Compound; Space group; Theory; Theoretical energy band gap [eV]
Ge7Si25; P1; DFT-HSE06; 1.06
rhombohedral NaTl2AgF6; R3; DFT-HSE06; 3.54